Simulation summary

When Mg2(acetylenedicarboxylate)(bicyclopentanedicarboxylate)(pyrazine) is calculated with PBE-D3, the NF3 binding energy is 16.2 kJ/mol, the CHF3 binding energy is 31.9 kJ/mol, the mass density (ρ) is 0.703 g/cm3 and the restricting pore diameter is 4.3 Å.

When [Mg2(dfbdc)(bdc)(dabco)] (dfbdc = difluoroterephthalate, bdc = terephthalate) is calculated with PBE-D4, the NF3 binding energy is 16.6 kJ/mol, the mass density (ρ) is 0.728 g/cm3, the largest cavity diameter is 9.18 Å and the restricting pore diameter is 7.4 Å.